[PBE0-D3(BJ)/SMD//B3LYP-D4] the aqueous cleavage of the Si-N bond of Si(NH2)3-NHSi(OH)3 (a cluster model of silicon nitride) by HF with H3O⁺, 3 further explicit waters, etchant at 1 mol/L, its parts already together, associative path (remark: this method missed its lab check): free energy of the pre-reaction complex with respect to the isolated reactants at 25 °C = -50.4 kJ/mol, Gibbs free energy change ΔG on going from the separated reactants to the second TS (Si–O bond formation) at 25 °C = -74.7 kJ/mol
[rev-vdW-DF2] bare (111)-oriented rhodium surface, ordered monolayer of the phosphonic acid C4H11O3P (R-PO(OH)2 → RPO3H* + ½ H2, R = butyl), 4.02 molecules/nm², 1 per cell (remark: this kind of calculation missed its lab check): ML thickness (top atom of uncoated substrate to top atom of film, leaving out H) = 6.3 Å